First-principles data

r2SCAN+SOC run on In₆HgTe₄ (space group P-1) finished: electronic DOS in a window of about ±0.4 eV centered on the Fermi energy = 0.328 states/eV per atom
HSE06 run on TiCu₂Al₃ (space group Pm) finished: electronic DOS in a window of about ±0.4 eV centered on the Fermi energy = 0.303 states/eV per atom